{"formula": "Co₃Ni₂Ru", "sg": "#164", "xc": "SevenNet-l3i5 (machine-learned potential)", "remark": "without LO-TO splitting", "ω_max(Γ) [cm^-1]": 333}
{"formula": "Li4TaBiNb2O12", "sg": "R3", "case": "+1.5% uniaxial strain along [0001]", "xc": "rev-vdW-DF2", "computed bandgap [eV]": 1.92}
{"formula": "KBiHf₂O₆", "sg": "#123", "xc": "MACE-MPA-0 (machine-learned potential)", "formation energy from the elements [eV per atom]": -2.77}
{"formula": "GeSiO4", "sg": "C2", "case": "at 3 GPa", "xc": "PET-OMat-S (machine-learned potential)", "mean atomic volume [Å^3/atom]": 14.5}